First-principles data

According to r²SCAN+rVV10, tetragonal Cu₅S₄ (copper sulfide) (I-42m) has a bulk modulus of 94 GPa.
At the r²SCAN+D4 level, orthorhombic Nd₂Te₅ (neodymium telluride) (Cmcm) shows a bulk modulus of 45 GPa.
At the r²SCAN+rVV10 level, monoclinic Sc₆As₅Te (C2/m) shows a bulk modulus of 90 GPa.
At the r2SCAN level, tetragonal Ba₈Ta₇WO₁₆N₈ (P4mm) shows a bulk modulus of 134 GPa.